Calculated properties

When the F_O defect in amorphous InGaZnO4 (at an O site originally bonded to Ga at 1.83 Å, In at 2.11 Å, In at 2.18 Å, In at 2.27 Å) is calculated with HISS (remark: a learned potential made the glass; not checked against measurements; one site in one model), the Fermi level, counted upwards from the conduction band minimum, at which the ion takes two electrons and parts into a neutral O vacancy and a distant ion (charge +1) is 0.11 eV.
We ran HISS on F on O's site in amorphous In-Zn oxide (In:Zn = 2:1) (mean over sites) (remark: a learned potential made the glass; not checked against measurements; the sites that gave a value needn't be typical; some of the neutral vacancies are shallow in r2SCAN, and may ionise in a larger cell) and found that its Fermi level, counted upwards from the conduction band minimum, at which the ion takes two electrons and parts into a neutral O vacancy and a distant ion (charge +1) is 0.59 eV.
We ran HISS on F on O's site in amorphous In-Ga-Zn oxide (In:Ga:Zn = 2:1:3) (at an O site originally bonded to Zn at 1.88 Å, Zn at 1.92 Å, In at 2.04 Å) (remark: a learned potential made the glass; not checked against measurements; one site in one model; includes a lasting rearrangement of the glass) and found that its Fermi level, counted upwards from the conduction band minimum, at which the ion takes two electrons and parts into a neutral O vacancy and a distant ion (charge +1) is 0.49 eV.
We ran r2SCAN on fluorine incorporated in place of oxygen in an amorphous In-Ga-O network (In-to-Ga ratio of 1 to 5) (at an O site originally bonded to Ga at 1.89 Å, Ga at 1.93 Å, Ga at 2.06 Å, Ga at 2.28 Å) (remark: a learned potential made the glass; not checked against measurements; one site in one model; includes a lasting rearrangement of the glass) and found that its Fermi level, counted upwards from the conduction band minimum, at which the ion takes two electrons and parts into a neutral O vacancy and a distant ion (charge +1) is 0.76 eV.